{"formula": "A15 Cr3Pt", "case": "neutral Cr-on-Pt antisite, cell size N_atoms = 32", "xc": "AM05", "remark": "doubtful", "total spin moment m_s of the cell [μ_B]": 0.009}
{"formula": "Al1 Ga1 O3", "sg": "R32, rhombohedral", "case": "F-for-O substitution (site 2 of 2), dopant: F, 16.7%", "xc": "DFT-LDA", "remark": "doubtful", "total spin moment m_s of the cell [μ_B]": 0.044, "largest on-site spin moment [μ_B]": 0.016}
{"formula": "strontium manganese trioxide", "sg": "I4/mcm, tetragonal", "case": "neutral Mn vacancy defect, cell size N_atoms = 40", "xc": "DFT (PBEsol)", "remark": "doubtful", "total spin moment m_s of the cell [μ_B]": 0.198, "largest on-site spin moment [μ_B]": 2.375}
{"formula": "Cd1 F4 Sr1", "sg": "R-3m, rhombohedral", "case": "O-for-F substitution (4-fold site), substitution level 1/16", "xc": "DFT (PBEsol)", "total spin moment m_s of the cell [μ_B]": 1, "largest on-site spin moment [μ_B]": 0.760}
{"formula": "Ge2Si", "sg": "P3m1", "case": "neutral Ge vacancy (next to 1 Ge and 3 Si), 24-atom cell", "xc": "r2SCAN meta-GGA", "remark": "doubtful", "total spin moment m_s of the cell [μ_B]": 0.435, "largest on-site spin moment [μ_B]": 0.149}
{"formula": "As2 In5 P3", "sg": "I-4m2, tetragonal", "case": "Si-for-In substitution (site 2 of 3), dopant: Si, 20%", "xc": "DFT (PBE)", "remark": "doubtful", "total spin moment m_s of the cell [μ_B]": 0.333, "largest on-site spin moment [μ_B]": 0.085}
{"formula": "InAlPSb", "sg": "P3m1", "case": "neutral Al-on-P antisite, 36-atom cell", "xc": "DFT (PBEsol)", "remark": "doubtful: the moment doesn't fit the electron count, so bands are partly filled on this k-mesh", "total spin moment m_s of the cell [μ_B]": 1.499, "largest on-site spin moment [μ_B]": 0.096}
{"formula": "F12 Ge1 K4 Pt1", "sg": "P-3m1, trigonal", "case": "neutral H interstitial, cell size N_atoms = 36", "xc": "DFT (PBEsol)", "total spin moment m_s of the cell [μ_B]": 1, "largest on-site spin moment [μ_B]": 0.452}
{"formula": "MgZn2O3", "sg": "R3", "case": "neutral Mg vacancy (site 1 of 2), 24-atom cell", "xc": "r2SCAN+D3(BJ)", "total spin moment m_s of the cell [μ_B]": 1.995, "largest on-site spin moment [μ_B]": 0.333}
{"formula": "In2 Se1 Te1", "sg": "P63mc, hexagonal", "case": "Pb-for-In substitution (next to 1 In and 3 Te), substitution level 1/16", "xc": "HSE06 hybrid DFT", "remark": "doubtful", "total spin moment m_s of the cell [μ_B]": 0.000, "largest on-site spin moment [μ_B]": 0.000}
{"formula": "anatase-type zirconium(IV) oxide", "case": "Nb-for-Zr substitution, substitution level 1/10", "xc": "DFT (PBE)", "total spin moment m_s of the cell [μ_B]": 0.925, "largest on-site spin moment [μ_B]": 0.612}
{"formula": "Ca1 F2 Hf1 O2", "sg": "R3m, rhombohedral", "case": "neutral Hf vacancy defect, cell size N_atoms = 24", "xc": "DFT-LDA", "remark": "doubtful: the moment doesn't fit the electron count, so bands are partly filled on this k-mesh", "total spin moment m_s of the cell [μ_B]": 1.303, "largest on-site spin moment [μ_B]": 0.901}